At the r2SCAN level, monoclinic InAu$_2$SnBi [C2/m, monoclinic] shows a DOS near E$_F$ (about ±0.2 eV) of 0.383 states/eV per atom.

At the MS0 level, cubic Au$_3$PO$_4$ [P$\bar{4}$3m, cubic] shows a DOS near E$_F$ (about ±0.2 eV) of 0.285 states/eV per atom.